Compound; Case; Theory; Remark; Result
a free-standing (010) film of 6 cation layers cut from monoclinic (P21/c) HfO2; with 2 × (O replaced by NH) on each face per 26 Å² cell; r2SCAN+rVV10; not checked against measurements; "average cation Bader charge in cation layer 1 from the surface (averaged over both surfaces) 2.54 e; average cation Bader charge in cation layer 2 from the surface (averaged over both surfaces) 2.62 e; average cation Bader charge in cation layer 3 from the surface (averaged over both surfaces) 2.65 e"
m-Hf0.5Zr0.5O2 (-111) slab in vacuum (P21/c, 5 cation layers); alternating Hf and Zr planes, 1 H2O adsorbed per 44 Å² cell on each surface; r2SCAN+rVV10; "not checked against measurements; sensitive to the arrangement of H"; "layer-averaged cation Bader charge (cation layer 1, numbered from the side with the higher vacuum level) 2.66 e; layer-averaged cation Bader charge (cation layer 2, numbered from the side with the higher vacuum level) 2.67 e; layer-averaged cation Bader charge (cation layer 3, numbered from the side with the higher vacuum level) 2.66 e; layer-averaged cation Bader charge (cation layer 4, numbered from the side with the higher vacuum level) 2.66 e; layer-averaged cation Bader charge (cation layer 5, numbered from the side with the higher vacuum level) 2.65 e"
a free-standing (001) film of 6 cation layers cut from monoclinic (P21/c) ZrO2; with 3 H2O taken up on each face per 27 Å² cell; r2SCAN+rVV10; "not checked against measurements; some molecules are loosely bound and turn easily; sensitive to the arrangement of H"; "layer-averaged cation Bader charge (cation layer 1, numbered from the side with the higher vacuum level) 2.68 e; layer-averaged cation Bader charge (cation layer 2, numbered from the side with the higher vacuum level) 2.67 e; layer-averaged cation Bader charge (cation layer 3, numbered from the side with the higher vacuum level) 2.67 e; layer-averaged cation Bader charge (cation layer 4, numbered from the side with the higher vacuum level) 2.67 e; layer-averaged cation Bader charge (cation layer 5, numbered from the side with the higher vacuum level) 2.68 e; layer-averaged cation Bader charge (cation layer 6, numbered from the side with the higher vacuum level) 2.70 e"